formula  symmetry  functional  calculated band gap [eV]
As2BaSn  I4/mcm  r2SCAN+rVV10  0.00
O5PSb  C2/c  DFT-HSE06  4.81